HSE06 run on MnRh2Ga (Fm-3m), uniaxial [001] strain of +1.5% finished: calculated electronic band gap = 0.00 eV